[GFN1-xTB (tight binding)] orthorhombic ordered Sn0.5Ge0.25Si0.25 (#25), -0.75% uniaxial strain along [100]: volume = 28 A^3/atom
[GFN1-xTB (tight binding)] tetragonal ordered Ge0.25Si0.75 (#115): B0 = 81 GPa
[LAK] rhombohedral InSbSe3 (#160), at 8 GPa: mean density of states in a window of roughly ±0.2 eV centred on EF = 0.316 states/eV per atom
[HSE06@PBE] monoclinic SnHfSr2O6 (#12), at 12 GPa (remark: doubtful: the step to a band edge, which was taken from another method's bands, may not hold here): theoretical minimum direct energy gap = 6.712 eV
[r²SCAN] cubic Te (#221): B0 = 55 GPa [experiment: Te (P3121): bulk modulus 23 GPa (298 K)]
[PBE+D3(BJ)] trigonal HfTe2 (#164), on the lattice of PdTe2: mean density of states in a window of roughly ±0.2 eV centred on EF = 0.406 states/eV per atom, avg. Fermi velocity vF = 5.004 10⁵ m/s
[PBEsol] MoNb7N8 (Pmmm): mean density of states in a window of roughly ±0.4 eV centred on EF = 0.518 states/eV per atom
[PBE+D3(BJ)] trigonal ReMo2S6 (#156), -3% biaxial strain in the (0001) plane: mean density of states in a window of roughly ±0.2 eV centred on EF = 0.298 states/eV per atom, maximum local spin moment = 0.001 Bohr magnetons, E(ε) − E(0) = 17.04 meV/atom, average in-plane normal stress (+ tensile, − compressive) = -5.881 GPa
[AM05] rhombohedral Nb3HfN4 (#166), at 2 GPa: mean density of states in a window of roughly ±0.2 eV centred on EF = 0.392 states/eV per atom
[MACE-MPA-0+D3(BJ) (machine-learned potential)] trigonal Cd4Mg2Se3Te3 (#156): B0 = 41 GPa
[CHGNet 0.3.0 (machine-learned potential)] cubic Al4ZnMgO8 (#216), +1.5% biaxial strain in the (111) plane, other dimensions held: E(ε) − E(0) = 5.418 meV/atom, average in-plane normal stress (+ tensile, − compressive) = 5.675 GPa
[PBEsol] BiScSb2Te6, 2D form (remark: doubtful): conduction band minimum below the vacuum level = 4.6 eV
[r²SCAN] orthorhombic AlMnLi2F7 (#74): maximum local spin moment = 4.620 Bohr magnetons
[Stillinger-Weber (force field)] 6H-ZnS (P63mc), -4.5% uniaxial strain along [0001], other dimensions held: E(ε) − E(0) = 21.02 meV/atom, uniaxial stress (tension positive) = -9.494 GPa
[r2SCAN+D3(BJ)] rhombohedral In3GaCdZnO8 (#160) (remark: doubtful): hole effective mass mh* harmonically averaged over directions = 1.589 mₑ
[CHGNet 0.3.0 (machine-learned potential)] orthorhombic ZrO2 (#29), -1% biaxial strain in the (001) plane: E(ε) − E(0) = 2.207 meV/atom, average in-plane normal stress (+ tensile, − compressive) = -3.121 GPa